DFT results

aqueous-phase reaction of HF, aided by H3O⁺, with the silicon nitride model compound Si(NH2)3-NHSi(NH2)3 to break the Si–N bond, reactants plus 3 explicit H2O, preformed etchant complex conc. 1 M, associative mechanism by ωB97M-V/C-PCM//B3LYP-D4 (remark: this method missed its lab check) -> Gibbs energy of the seventh transition state relative to the separated reactants (H transfer, 25 °C) -113.6 kJ/mol, Gibbs energy of the seventh intermediate relative to the separated reactants (adduct, 25 °C) -131.6 kJ/mol, Gibbs energy of the eighth transition state relative to the separated reactants (Si-N breaks, 25 °C) -117.5 kJ/mol, Gibbs energy of the product complex relative to the separated reactants (25 °C) -171.1 kJ/mol
H3PO4-aided reaction of Si(NH2)F2-NH2 (SiN cluster model) with liquid water to break the Si-N bond, 3 extra explicit H2O, [etchant] = 1 M, associative pathway by LC-ωPBE-D3(BJ)/SMD//B3LYP-D4 (remark: this method missed its lab check) -> Gibbs energy of the seventh transition state relative to the separated reactants (Si-N breaks, 25 °C) -27.8 kJ/mol, Gibbs energy of the product complex relative to the separated reactants (25 °C) -97.1 kJ/mol